Simulation summary

Calculations on wurtzite-type GaN with zinc substituted on 16.7% and zirconium on 16.7% of the cation sites ((0001) growth plane, -2% biaxial strain, disorder represented by a single quasi-random Ga₃₂Zn₈Zr₈N₄₈ supercell) with PBEsol (remark: not checked against measurements) yield a cell parameter a of 3.202 Å and a unit-cell dimension along the c axis of 5.307 Å.
With PBEsol, we obtain for a single vacancy (V_Fe) in bcc Fe [Im3̄m] (remark: the same calculation in RPBE missed its lab check) a triply degenerate eigenvalue of the elastic dipole tensor (> 0 for dilatation of the crystal) of -6.0 eV.
With HSE06, we obtain for P21/c ZrO₂ co-doped with 6.25% La and 6.25% Gd on the cation sublattice, charge-compensated by vacancies on 3.12% of O sites (0 GPa, Zr₂₈La₂Gd₂O₆₂ quasirandom supercell, single configuration) (remark: not checked against measurements) a shortest pseudocubic lattice parameter of 5.203 Å, a second-longest pseudocubic lattice parameter of 5.246 Å and a largest of the three pseudocubic cell lengths of 5.344 Å.
Calculations on the reaction MoF6* + Si* → MoF5* + SiF* on Mo(110) precovered with 10.7 Si per nm² (1.12 nm² cell) with optB88-vdW//rev-vdW-DF2 (remark: the same calculation in rev-vdW-DF2 missed its lab check on clean surfaces' barriers; the surface itself rearranges; an adsorbed state may be short-lived; only an estimate, as no saddle converged; further bonds break past the saddle) yield a ΔE‡ from the separately adsorbed reactants of 0.54 eV.
Calculations on the Si vacancy at the Si core of the basal 90° Shockley partial in SiC [P6₃mc] (4H polytype, Burgers vector 1/3⟨1-100⟩, line along ⟨11-20⟩, glide plane (0001), core structure: glide set, with the single-period reconstruction, one defect per 12.3 Å of line) with HSE06 on r2SCAN geometries (remark: the same calculation in r2SCAN missed its lab check in Si; may include the metastable core's own relaxation; a neighbour fills the vacancy at the core or in the bulk) yield a defect–dislocation binding energy for q = +1, positive for attraction of 3.81 eV, a defect–dislocation binding energy for q = +2, positive for attraction of 3.63 eV and a defect–dislocation binding energy for q = -1, positive for attraction of 4.04 eV.
With r²SCAN, we obtain for a Ga atom (neighbours O at 1.84, 1.85 and 1.86 Å; H at 1.54 Å; nearest metal Zn at 2.75 Å; 1.54 Å from the defect) at an O vacancy holding one H (charge -1; as H on metal; the missing O was bonded to 1 In, 1 Ga and 1 Zn; nearest metals In at 1.7 Å, Zn at 1.8 Å, Ga at 2.3 Å, In at 3.7 Å and In at 4.2 Å) in InGaZnO₄ (amorphous, low density, 4.75 g/cm³) (remark: such values missed their lab check; a learned potential made the glass; metals trap two of the electrons, and in HSE06 such forms are almost never as stable as charge +1) a ⁷¹Ga QCC (C_Q) of -24.0 MHz and an asymmetry parameter of the nuclear quadrupole interaction of 0.62.
Calculations on gaseous CuCl(CO)⁺ (doublet, cation of: carbonylchlorocopper) with ωB97X-D3(BJ) yield a zero-point energy EZP of 0.226 eV.
Calculations on TiCl₄ adsorbed on Ru(0001) precovered with 1 ML H in fcc hollows (intact molecule, surface coverage 0.99 nm^-2) with r2SCAN+rVV10 yield a shortest non-bonded adsorbate Cl to surface Ru distance of 3.85 Å and a maximum adsorption-induced Ti–Cl bond length change of 0.004 Å.